{"formula": "amorphous Si3N4 with 4.3 F and 4.3 NH per nm²", "case": "surface N atom (bonded to 3 Si; 2.1 Å below the surface's top heavy atom; one of 11 alike)", "xc": "PBEsol ΔSCF on r2SCAN+rVV10 geometries", "remark": "its lab check passed, but had no case like this; one small patch, and a learned potential made the glass; the surface is metastable, as it has a lower form", "vacuum-referenced N 1s core-level binding energy calibrated against one experimental peak [eV]": 403.26, "N 1s BE shift from the substrate signal [eV]": 0.33}
{"formula": "(0001) face of ruthenium with 25% of its hcp hollows filled by oxygen in a 2×2 superstructure", "case": "N atom (bonded to N) of intact adsorbed N2, coverage = 0.99/nm2", "xc": "r2SCAN ΔSCF on r2SCAN+rVV10 geometries", "N 1s binding energy (referenced to the Fermi level, calibrated to one measured line) [eV]": 398.81}
{"formula": "α-cristobalite SiO2(101) with 4.9 single silanols per nm²", "case": "N atom (bonded to 2 C and Ga) of intact adsorbed Ga(NMe2)3, coverage 0.61 per nm²", "xc": "HSE06 ΔSCF on r2SCAN+rVV10 geometries", "remark": "its lab check passed, but had no case like this; at best metastable, as a reacted form is lower", "N 1s BE (vs. E_vac of the adsorbate-free surface, one-point calibration to experiment) [eV]": 403.70}
{"formula": "pristine W(110)", "case": "N atom (in C8H22MoN4; bonded to 2 C and Mo) of reacted Mo(NMe2)4 (split into C8H22MoN4 (on W) and 2 × H (on W)), coverage = 0.88/nm2", "xc": "RPBE ΔSCF on r2SCAN+rVV10 geometries", "remark": "its lab check passed, but had no case like this; other products may be lower; a charge-transfer final state, so the main line may lie higher", "N 1s binding energy (referenced to the Fermi level, calibrated to one measured line) [eV]": 397.26}